Computed values

HSE06 run on HfW2Be2C4 in P-3m1 finished: formation enthalpy = -0.22 eV atom⁻¹
HSE06 run on MgAu2ThS4 in #15 finished: formation enthalpy = -1.19 eV atom⁻¹
r2SCAN+rVV10 run on MgAl3NOF12 in #1 finished: formation enthalpy = -3.35 eV atom⁻¹
HSE06 run on iron(III) antimonate in #109 finished: formation enthalpy = -1.55 eV atom⁻¹
optB86b-vdW run on Ge2SeS in #11 finished: formation enthalpy = -0.27 eV atom⁻¹
r2SCAN+U run on La2NiTiO6 in P21/m finished: formation enthalpy = -3.23 eV atom⁻¹
r²SCAN run on hexagonal Ti3Sn, spin polarization neglected finished: formation enthalpy = -0.32 eV atom⁻¹
r²SCAN run on LiPt2Ag2 in #194 finished: formation enthalpy = -0.28 eV atom⁻¹
r²SCAN run on Li4Al8Nb3VN16 in #4 finished: formation enthalpy = -1.33 eV atom⁻¹
rev-vdW-DF2 run on AgMoOF5 in #2 finished: formation enthalpy = -2.15 eV atom⁻¹
HSE06 run on TiSi2C3 in #160 finished: formation enthalpy = -0.22 eV atom⁻¹
r2SCAN+rVV10 run on LiBiSiS4 in #125 finished: formation enthalpy = -0.79 eV atom⁻¹